Simulation summary

- hexagonal Mo₃S₈W (P6̄m2, #187): r2SCAN+rVV10 and r2SCAN frequency ω of the strongest infrared-active mode 384 cm⁻¹, intensity of the strongest infrared line 79.5 km/mol, sum of infrared (IR) band intensities 144 km/mol, maximum polar-mode LO frequency ωLO 473 cm⁻¹